Calculated properties

| Crystal | Case | Functional | Average Born effective charge of Zr [e] | Average Born effective charge of O [e] |
|---|---|---|---|---|
| m-ZrO$_{2}$ (P21/c) | film constrained in plane to the (111) net of the polar phase, biaxially strained by +3%, in its own energetically favored orientation | r2SCAN+rVV10 | 5.32 | -2.66 |